r2SCAN+U predicts that LiPuO6P (space group P-1) has a magnetic moment of 0.22 μ_B/atom.
DFT-r2SCAN gives YMn3Si2 (space group C2/m) a magnetic moment of 0.00 μ_B/atom.
DFT-r2SCAN predicts that CaCoN (calcium cobalt nitride) (space group P4/mmm) has a magnetic moment of 0.00 μ_B/atom.
r2SCAN+rVV10 predicts that Ba2SrUAs4 (space group P2/m) has a magnetic moment of 0.00 μ_B/atom.
DFT-r2SCAN gives EuAu2Si2 (space group I4/mmm) a magnetic moment of 0.00 μ_B/atom.
DFT-r2SCAN gives the Ca-Fe-Sn compound CaFe4Sn6 (space group Fmm2) a magnetic moment of 0.00 μ_B/atom.
r2SCAN+U gives LiVHP2O8 (space group P21) a magnetic moment of 0.08 μ_B/atom.
DFT-r2SCAN predicts that the Fe-Ni-Zn compound Fe2Ni7Zn2 (space group P-1) has a magnetic moment of 0.87 μ_B/atom.
r2SCAN+rVV10 predicts that Sr8SbP4 (space group C2/m) has a magnetic moment of 0.07 μ_B/atom.
DFT-r2SCAN predicts that FeScBC (space group P4/nmm) has a magnetic moment of 0.50 μ_B/atom.
r2SCAN+U+rVV10 predicts that Ni5PdBr12 (nickel palladium bromide) (space group C2/m) has a magnetic moment of 0.00 μ_B/atom.
DFT-r2SCAN predicts that the Nb-W-Mn compound Nb3WMn8 (space group P3m1) has a magnetic moment of 0.00 μ_B/atom.